{"compound": "Nb12Al5SiC6", "space_group": "P-62m", "method": "MACE-MPA-0 (machine-learned potential)", "volume [Å³/atom]": 14.6}
{"compound": "Mn2CrSrF8", "space_group": "Cmmm", "method": "MACE-MPA-0 (machine-learned potential)", "remark": "not the ground state", "volume [Å³/atom]": 15.4}